Calculations on the reaction ZrCpCl3* → ZrCpCl2* + Cl* on Si-terminated ZrSi2(021) (axes c < a < b) with rev-vdW-DF2 (remark: the barrier may be too low, as DFT didn't follow the whole path) yield a length of the breaking Zr-Cl bond in the transition state of 2.92 angstrom, an abs(ν_imag) at the TS, rigid slab of 92 cm⁻¹, a net atomic Bader charges summed over the adsorbate in the transition state of -0.43 e and a ZPE correction to E_a,fwd of -0.02 eV.

With rev-vdW-DF2, we obtain for the reaction Al(N(CH3)2)2* + ZrCl4* → Al(N(CH3)2)2Cl* + ZrCl3* on Al-terminated D023-ZrAl3(110) a length of the breaking Zr-Cl bond in the transition state of 3.23 angstrom, a length of the forming Al-Cl bond in the transition state of 2.35 angstrom, an abs(ν_imag) at the TS, rigid slab of 44 cm⁻¹, a net atomic Bader charges summed over the adsorbate in the transition state of -1.99 e and a ZPE correction to E_a,fwd of 0.02 eV.